Calculated properties

Formula; Symmetry; Case; observed; Functional; Remark; Calculated Eg^dir [eV]
MoSe4Zr; -; atomically thin sheet, +2% in-plane uniaxial strain perpendicular to the shortest lattice vector, other dimensions fixed; -; GFN1-xTB (tight binding); doubtful: the gap is so narrow that the bands may be crossed or inverted; 0.220
monoclinic ordered Ge0.25Si0.75; C2; -; -; PBEsol; doubtful: the gap is so narrow that the bands may be crossed or inverted; 0.277
cubic tripotassium antimonide; Fm-3m; -; band gap = 1.4 eV (cubic, p-type); GW (G0W0 from PBE); -; 1.588
GeSi2N4; I-42d; -; -; PBE; -; 3.140